Simulation summary

r²SCAN+rVV10, without spin-orbit coupling, averaged at 300 K predicts that Cd₃Cs₂Te₄ (Ibam) has a mean hole effective mass mh* of 0.78 m₀.
r²SCAN+rVV10, without spin-orbit coupling, averaged at 300 K gives Zn₃AsI₃ (Pmm2) a mean hole effective mass mh* of 0.44 m₀.
r²SCAN, averaged at 300 K, over all directions predicts that AcBr3 (R-3c) has a mean hole effective mass mh* of 5.32 m₀.
r²SCAN+rVV10, averaged at 300 K gives HgCd3As2Br2 (Pmma) a mean hole effective mass mh* of 0.50 m₀.
r²SCAN+rVV10, without spin-orbit coupling, averaged at 300 K, over all directions predicts that WSBr (F-43m) has a mean hole effective mass mh* of 7.83 m₀.
r²SCAN, averaged at 300 K, over all directions gives ZnMg₂S₃ (Imm2) a mean hole effective mass mh* of 1.28 m₀.
r²SCAN+U, averaged at 300 K gives MnCoBi₂O₆ (R3) a mean hole effective mass mh* of 3.11 m₀.
a calculation of effective masses (r²SCAN on HSE06's structure, without spin-orbit coupling) predicts that hafnium(IV) oxide (HfO₂) (Pbcn) has a mean hole effective mass mh* of 3.08 m₀, a mh* along the lightest direction of 2.41 m₀, a hole effective mass in the heaviest direction of 3.81 m₀, a m*_DOS,h of 7.51 m₀, a splitting between the top two valence bands at the VBM of 0.01 eV and a minimum splitting between the top two valence bands near the VBM of 0.00 eV.
r²SCAN+rVV10, averaged at 300 K gives PbCa₂S₃ (Cmcm) a mean hole effective mass mh* of 0.23 m₀.
r²SCAN, averaged at 300 K, over all directions predicts that antifluorite dilithium sulfide has a mean hole effective mass mh* of 1.17 m₀.
r²SCAN, without spin-orbit coupling, averaged at 300 K, over all directions predicts that CrLaS₃ (Pnma) has a mean hole effective mass mh* of 0.91 m₀.
r²SCAN, without spin-orbit coupling, averaged at 300 K predicts that Zn2GaGeI3 (Pmm2) has a mean hole effective mass mh* of 0.42 m₀.
r²SCAN, averaged at 300 K, over all directions predicts that lithium metathiogermanate (Li₂GeS₃) (Cmc2₁) has a mean hole effective mass mh* of 1.27 m₀.
r²SCAN+rVV10, without spin-orbit coupling, averaged at 300 K, over all directions predicts that BiNaSe₂ (C2/c) has a mean hole effective mass mh* of 0.32 m₀.
r²SCAN, averaged at 300 K, over all directions predicts that Si2ON2 (Cmc21) has a mean hole effective mass mh* of 2.93 m₀.
r²SCAN, without spin-orbit coupling, averaged at 300 K gives CaIn2SnN4 (I-42m) a mean hole effective mass mh* of 2.21 m₀.
r²SCAN, averaged at 300 K, over all directions predicts that Na3Li2SbO5 (C2/m) has a mean hole effective mass mh* of 5.58 m₀.
r²SCAN, without spin-orbit coupling, averaged at 300 K gives chalcopyrite zinc germanium diphosphide a mean hole effective mass mh* of 0.39 m₀. In the lab, ZnGeP2 (I-42d) shows a hole mass of 0.5 m_e (260 to 430 K, transport).
r²SCAN, averaged at 300 K, over all directions predicts that SrBa₄O₅ (I4/m) has a mean hole effective mass mh* of 1.05 m₀.
r²SCAN+rVV10, averaged at 300 K predicts that olivine-type Ca₂GeS₄ has a mean hole effective mass mh* of 1.99 m₀.